Computed values

According to harmonic transition-state theory on optB88-vdW//rev-vdW-DF2, the reaction Cu(P(CH3)3)(acac)* → Cu(P(CH3)3)* + acac* on Al-terminated θ-CuAl2(001) precovered with 10.9 Al per nm² (1.83 nm² cell, acac: acetylacetonate) (remark: the same calculation in rev-vdW-DF2 missed its lab check on clean surfaces' barriers; the surface itself rearranges; an adsorbed state may be short-lived; it may split as it lands; the saddle has no imaginary mode on a rigid slab; an earlier saddle may be higher) has a lg(k_fwd/s⁻¹) at 200 °C of 13.0, a lg(k_fwd/s⁻¹) at 300 °C of 12.9 and a lg(k_fwd/s⁻¹) at 400 °C of 12.8.
At the harmonic transition-state theory on optB88-vdW//rev-vdW-DF2 level, surface reaction Al(CH3)3Cl* → Al(CH3)2Cl* + CH3* over Al-terminated D0_23-ZrAl3(110) (remark: the same calculation in rev-vdW-DF2 missed its lab check on barriers) shows a lg(k_fwd/s⁻¹) at 200 °C of 9.1, a lg(k_fwd/s⁻¹) at 300 °C of 9.7, a lg(k_fwd/s⁻¹) at 400 °C of 10.2 and a lg(k_rev/s⁻¹) at 300 °C, site-normalised, unit coverages of 5.0.